Computed values

formula & symmetry & system & method & result & lab value \\
\hline
Sn$_{2}$Ge$_{2}$SeS$_{2}$Te & Pm & - & DSH+SOC & calculated band gap 0.51 eV & - \\
Pb$_{2}$SnSe$_{2}$Te & P3m1 & - & MACE-MPA-0 (machine-learned potential) & lowest optical phonon at the zone centre (negative if imaginary) 39.85 cm⁻¹ & - \\
LaCuO$_{2}$ & P6$_{3}$/mmc & - & PET-MAD-S 1.6 (machine-learned potential) & bulk modulus 104 GPa & LaCuO2 (delafossite, R-3m): bulk modulus 154 GPa (powder, 298 K, 3rd-order Birch-Murnaghan fit, high-pressure XRD) \\
CaMg2S3 & Immm & - & HSE06 & calculated band gap 4.11 eV & - \\
ZrSnPtS6 & P3m1 & - & HSE06+D3(BJ) & calculated band gap 1.05 eV & - \\
BaSr$_{2}$Zn$_{3}$O$_{6}$ & C2 & under an applied pressure of 6 GPa & r2SCAN & static permittivity 11.9 & - \\
Y$_{5}$B & R$\bar{3}$m & - & PET-OMat-S (machine-learned potential) & volume 28.7 Å³ per atom & - \\
Ba4As2BrI & R-3m & - & r2SCAN & lowest optical phonon at the zone centre (negative if imaginary) 29.49 cm⁻¹; mean electronic relative permittivity 5.344; long-wavelength refractive index (mean over directions) 2.312 & - \\
FrYSe2 & R-3m & - & HISS & mean electron mass 0.43 electron masses & - \\
BaSr3SnGe3 & Pmm2 & - & vdW-DF-cx & density of states within about 0.2 eV of the Fermi level 0.347 states/eV per atom & - \\
CaHe$_{2}$HfF$_{6}$ & Fm$\bar{3}$m & - & PET-MAD-S 1.6 (machine-learned potential) & bulk modulus 55 GPa & - \\
NbAuAl & P$\bar{6}$m2 & - & MACE-MPA-0 (machine-learned potential) & volume 16.9 Å³ per atom & - \\
Ba$_{2}$SrCu$_{6}$Al$_{3}$ & C2/m & - & PBEsol & energy of formation -0.19 eV per atom & - \\
BaPdAgGa & R3m & - & PBEsol & volume 24.2 Å³ per atom & - \\
Al$_{5}$PAs$_{3}$Sb & R3m & - & r²SCAN+D3(BJ)-ATM & calculated band gap 0.69 eV & - \\
BaIrRh & Imma & - & MS-B86bl & density of states within about 0.2 eV of the Fermi level 1.115 states/eV per atom & - \\
MoPdZn$_{2}$ & P4/mmm & - & rVV10 & density of states within about 0.2 eV of the Fermi level 0.522 states/eV per atom; mean Fermi velocity 5.310 10⁵ m/s & - \\
Pt$_{3}$Cu$_{2}$ & R$\bar{3}$m & - & HSEsol & calculated band gap 0.00 eV & - \\
MgSe & Pmmn & - & HSE06 & calculated smallest direct gap 3.582 eV & MgSe (zincblende, F-43m): band gap 4.0 eV \\
Au$_{4}$Cu & I4/mmm & - & r²SCAN+D4+SOC & volume 16.0 Å³ per atom & - \\
Sc$_{2}$O & P$\bar{3}$m1 & - & vdW-DF-cx & volume 15.3 Å³ per atom & - \\
ordered Mg$_{0.25}$Cd$_{0.75}$S & R3m & (10$\bar{1}$0)-plane biaxial strain: -3% & HSE06 & calculated smallest direct gap 2.408 eV; energy relative to the unstrained cell 11.96 meV/atom; mean in-plane stress, positive in tension -2.561 GPa & - \\
Sr$_{2}$Ca$_{2}$Zn$_{2}$BiAs$_{3}$ & Cm & - & r2SCAN & density 5.127 g/cm³; mean distance to the nearest neighbour 2.802 Å; lattice constant a 17.25 Å; lattice constant b 4.374 Å; lattice constant c 7.041 Å; β of the conventional cell 90.47 ° & - \\
RhScAl$_{2}$S$_{6}$ & R$\bar{3}$ & - & PBEsol & hole mass (harmonic mean over directions) 1.421 m_e; shear modulus (Hill average) 47.59 GPa; Young's modulus (Hill average) 119.3 GPa; elastic constant C11 148.7 GPa; elastic constant C12 50.40 GPa; elastic constant C13 53.42 GPa & - \\